1. trigonal Sn3TaSSe7 [No. 156], biaxially strained by -1% in the (0001) plane: rVV10 average volume per atom 25.3 Å3/atom